DFT results

the rhombohedral AcNaTe2(11-20) surface (space group R-3m, rhombohedral) (9.4-Å-thick slab) was studied in N12-SX, where its calculated band gap E_g equals 2.49 eV. A neutral vacant Pd site (site 2 of 5) in tetragonal Pd14MnW (space group P4/mmm, tetragonal) (simulation box of 32 atoms) was studied in HSE12, where its DOS within ~0.4 eV of E_F equals 0.515 states/eV per atom, its spin polarization near the Fermi level equals -28.39 %, its cell spin magnetic moment equals 10.23 μ_B and its highest spin magnetic moment among all atomic sites equals 4.509 μ_B. the orthorhombic Al2GaAs3(100) surface (space group Pmn2_1, orthorhombic) (4.0-Å-thick slab) was studied in HSE06, where its surface energy γ equals 0.61 J/m². Within r²SCAN, neutral antisite Au on the K sublattice (site 3 of 3) in monoclinic Au2K3RbP2 (space group Pm, monoclinic) (simulation box of 32 atoms) is found to have a mean radial displacement of the defect's first coordination shell (positive outward) of -0.116 Å and a maximum host-atom displacement of 0.663 Å. monoclinic Ag2PrLaO5 (space group Cm, monoclinic) was studied in PBEsol, where its calculated density equals 7.452 g/cm^3, its mean nearest-neighbor separation equals 2.148 Å, its a equals 12.55 Å, its b equals 4.171 Å, its c lattice constant equals 5.176 Å and its interaxial angle β in the conventional cell equals 108.8 deg. orthorhombic CaKClBr2 (space group Cmcm, orthorhombic) was studied in DD-PBE0, where its calculated widest DOS gap near the Fermi level E_F equals 7.486 eV and its calculated E_LUMO − E_HOMO equals 7.486 eV. Within HSE06+D3, a 2D slab of monoclinic Hf2S3Te (space group Pm, monoclinic) (2 layers thick) is found to have a mean nearest-neighbor separation of 2.584 Å, a thickness d from the bottommost to the topmost atom of 9.749 Å and an average layer spacing d_avg of 6.460 Å. Bi-site Ge in triclinic Bi2La6AsTe3 (space group P-1, triclinic) (sublattice concentration 1/6) was studied in PBEsol, where its energy of substitution equals 0.18 eV.